DFT results

[r2SCAN meta-GGA] Be7SiN6 [Pmm2], temperature: 300: lattice thermal conductivity in its best direction at 300 K by the Boltzmann equation in r2SCAN = 51.99 W/(m K), mean lattice thermal conductivity with one isotope of each element at 300 K by the Boltzmann equation in r2SCAN = 37.54 W/(m K), share of the heat-carrying phonons' scattering that is by four-phonon collisions at 300 K by the Boltzmann equation in r2SCAN = 4.5 %, free path beyond which half of the heat is carried at 300 K by the Boltzmann equation in r2SCAN = 50.3 nm, lattice thermal conductivity along a at 300 K by the Boltzmann equation in r2SCAN = 51.99 W/(m K), lattice thermal conductivity along b at 300 K by the Boltzmann equation in r2SCAN = 33.94 W/(m K)
[r2SCAN meta-GGA] actinium(III) oxide (Ac2O3) [Cmcm], temperature: 300: lattice thermal conductivity in its best direction at 300 K by the Boltzmann equation in r2SCAN = 2.56 W/(m K), mean lattice thermal conductivity with one isotope of each element at 300 K by the Boltzmann equation in r2SCAN = 1.99 W/(m K), share of the heat-carrying phonons' scattering that is by four-phonon collisions at 300 K by the Boltzmann equation in r2SCAN = 13.8 %, free path beyond which half of the heat is carried at 300 K by the Boltzmann equation in r2SCAN = 14.3 nm, lattice thermal conductivity along a at 300 K by the Boltzmann equation in r2SCAN = 2.56 W/(m K), lattice thermal conductivity along b at 300 K by the Boltzmann equation in r2SCAN = 1.50 W/(m K)
[r2SCAN meta-GGA] germanium arsenide (GeAs) [Pbam], temperature: 300: lattice thermal conductivity in its best direction at 300 K by the Boltzmann equation in r2SCAN = 33.45 W/(m K), mean lattice thermal conductivity with one isotope of each element at 300 K by the Boltzmann equation in r2SCAN = 16.25 W/(m K), share of the heat-carrying phonons' scattering that is by four-phonon collisions at 300 K by the Boltzmann equation in r2SCAN = 7.6 %, free path beyond which half of the heat is carried at 300 K by the Boltzmann equation in r2SCAN = 165.3 nm, lattice thermal conductivity along a at 300 K by the Boltzmann equation in r2SCAN = 4.21 W/(m K), lattice thermal conductivity along b at 300 K by the Boltzmann equation in r2SCAN = 8.73 W/(m K)
[r2SCAN meta-GGA] Nd2PdPtO5 [P4_1], temperature: 300: lattice thermal conductivity in its best direction at 300 K by the Boltzmann equation in r2SCAN = 6.67 W/(m K), mean lattice thermal conductivity with one isotope of each element at 300 K by the Boltzmann equation in r2SCAN = 6.33 W/(m K), share of the heat-carrying phonons' scattering that is by four-phonon collisions at 300 K by the Boltzmann equation in r2SCAN = 5.2 %, free path beyond which half of the heat is carried at 300 K by the Boltzmann equation in r2SCAN = 71.0 nm, lattice thermal conductivity along a at 300 K by the Boltzmann equation in r2SCAN = 6.01 W/(m K), lattice thermal conductivity along b at 300 K by the Boltzmann equation in r2SCAN = 6.01 W/(m K)